Formula  Space group  Case  Functional  Remark  Result
Mn2Ca2Si2C  I4/mmm  -  r²SCAN + SOC  -  magnetic anisotropy energy density 0.010 MJ/m³; magneto-crystalline anisotropy energy E_MCA 0.0038 meV per magnetic atom
Ir2YLaGe4  Immm  -  DFT (r2SCAN)  -  electric field gradient Vzz at Ir -16.3 ×10²¹ V/m²; electric field gradient asymmetry η at the iridium nucleus 0.72; magnitude of the Ir quadrupole coupling constant 323 MHz; highest Ir NQR frequency 175 MHz
Ti4Ba2O9F2  C2/m  F vacancy defect  DD-RSH-CAM  further charges may be stable  (+1/0) CTL below the CBM 0.40 eV
Ba2AgCuS2F2  P-4m2  -  r²SCAN + SOC  -  conductivity-to-relaxation-time ratio (undoped, a direction, 900 K) 6.8e-05 ×10¹⁸ per Ω m s; intrinsic electrical conductivity in the c direction divided by the relaxation time at 900 K 3.5e-05 ×10¹⁸ per Ω m s